We ran revTPSS on the Nb-W-Rh-Al compound Nb2WRh3Al6 (Cmmm) (remark: doubtful: it includes the strain energy of another functional's geometry) and found that its NbRhAl2–WRhAl2 mixing energy (P4/mmm endmembers as reference) is -2.303 meV per atom.